Simulation summary

Q: What does r2SCAN give for a Zn atom (with a share of the trapped electrons; neighbours O at 2.01, 2.02 and 2.03 Å; nearest metal Zn at 2.59 Å; 4.01 Å from the defect) at interstitial H (charge -1; as a hydroxyl; nearest metals Zn at 2.3 Å, Zn at 2.5 Å, Zn at 2.5 Å, Zn at 2.6 Å and Ga at 2.9 Å) in a-In–Ga–Zn–O with cation ratio In:Ga:Zn = 1:1:4 (remark: such values missed their lab check; a learned potential made the glass; it may ionize in a larger cell; metals trap two of the electrons, and in HSE06 such forms are almost never as stable as charge +1; includes a lasting rearrangement of the glass; the sign means little, as η is near 1)?
A: The quadrupole coupling C_Q of ⁶⁷Zn is 13.5 MHz and the field-gradient asymmetry η is 0.99.

Task: estimate the LAK on r2SCAN geometries result for an In atom (bonded to 5 O at 2.03 to 2.37 Å) in amorphous-phase In2O3 (pristine, quenched model 6) (remark: such values missed their lab check, which had only other elements; a learned potential made the glass).
Answer: quadrupole coupling C_Q of ¹¹⁵In -343 MHz

Q: What does transition-state theory on r2SCAN+rVV10 give for one Kr atom in vitreous TiSi2O6 (at one cell's bottleneck, in a ring of 4 Ti, 4 Si and 8 O atoms, centred 1.81 Å from the nearest atom of the undisturbed glass, closest contact Kr to O 2.78 Å) (remark: not checked against measurements; a learned potential made the glass; bonds of the glass change; uncertain by an order of magnitude or more; a real film may be far more permeable)?
A: The log10 of the permeability in mol/(m s Pa) (that cell's, dilute gas, 25 °C) is -48.6, the log10 of the permeability in mol/(m s Pa) (that cell's, dilute gas, 200 °C) is -35.9, the log10 of the permeability in mol/(m s Pa) (that cell's, dilute gas, 400 °C) is -29.5 and the log10 of the permeability in mol/(m s Pa) (that cell's, dilute gas, 900 °C) is -23.0.

Task: estimate the rev-vdW-DF2 with HSE06 band edges result for Ba on Al's site in YAl3N4 [Cm] (an ordered alloy, on the 2a site with 4 N neighbours at a mean 1.96 Å, with the pure elements as reservoirs) (remark: not converged with the cell's size; not checked against measurements).
Answer: formation energy with Fermi level in mid gap 2.79 eV and most stable charge with Fermi level in mid gap -1 e